{"compound": "CdMnO2", "space_group": "R-3m, rhombohedral", "method": "DFT-LDA", "remark": "not the ground state", "highest spin moment of any atom [μB]": 4.662}
{"compound": "MoSi5C6", "space_group": "Cm, monoclinic", "system": "N_C center (site 6 of 6), substituted fraction x = 1/18", "method": "r2SCAN meta-GGA", "DOS near EF (about ±0.4 eV) [states/eV per atom]": 0.179}
{"compound": "germanium dibromide", "system": "2D sheet", "method": "DFT (PBE)", "calculated band gap [eV]": 2.31}
{"compound": "SrBiTe2F", "system": "2D sheet", "method": "DFT (PBEsol)", "remark": "doubtful: the k-mesh, or the interpolation on it, may be too coarse", "z_max − z_min of the atomic positions [angstrom]": 12.31}